First-principles data

3C-SiC, vacancy–boron defect pair (VSi–BSi), 3C polytype, charge -1, spin 1, about Cs symmetry, nucleus: C with 3 Si at 1.84 Å, with the most spin
functional: r2SCAN on HSE06 geometries
remark: the ground state is unsure; may be spin-contaminated; in a test radical the isotropic part was over 25% off the all-electron value
isotropic ¹³C hyperfine coupling a: 79.3 MHz
axial ¹³C hyperfine coupling b (A∥ = a + 2b): 29.9 MHz

C in Fd-3m, Mg on C's site next to Sn on C's site, charge -1, spin 1/2, about C1 symmetry, nucleus: C with 3 C at 1.49 to 1.53 Å and 1 Mg at 2.00 Å, 2.14 Å from the atom with the most spin
functional: DD-PBE0 on HSE06 geometries
isotropic ¹³C hyperfine coupling a: 165 MHz
axial ¹³C hyperfine coupling b (A∥ = a + 2b): 34.7 MHz
net spin on the atom (in its Voronoi cell): 0.294 electrons